La4Ge2C (Cmce, orthorhombic)
functional: r²SCAN
calculated band-gap energy: 0.0 eV

PbRbCsF6 (P312, trigonal)
functional: r²SCAN
formation energy per atom: -2.6 eV/atom

PuNaRb2Cl6 (P21/c, monoclinic)
functional: HSE06
calculated smallest direct gap: 3.74 eV

PtIr3Rh12 (P4/mmm, tetragonal)
functional: r²SCAN
second-order elastic constant C11: 475 GPa
second-order elastic constant C12: 214 GPa
second-order elastic constant C13: 212 GPa
second-order elastic constant C33: 473 GPa
second-order elastic constant C44: 201 GPa
second-order elastic constant C66: 206 GPa